* Sc-substituted m-phase HfO2 (P21/c) with a Sc cation fraction of 6.25% and a compensating O-vacancy fraction of 1.56%, in-plane cell vectors of the polar phase's (001) plane scaled by -1% biaxial strain, own orientation of lowest energy, one special quasi-random Hf30Sc2O63 cell: r2SCAN+rVV10 (remark: not checked against measurements) ΔE vs. polar Pca21 film -35.7 meV per formula unit
* bare (11-20) face of 4H-SiC, Cl atom (bonded to Si of the surface) of reacted BCl3 (split into BCl2 (on C and Si) and Cl (on Si)), adsorbed at a surface density of 0.93 × 10¹⁴ per cm²: r2SCAN on r2SCAN+rVV10 geometries (remark: other products may be lower) Bader atomic charge q(Cl) in the electronic ground state -0.78 e, q_Bader(Cl) with the core hole (hole charge included) -0.02 e, screening electrons gained by the adsorbate with the core hole (Bader count, which overstates charge transfer) 0.21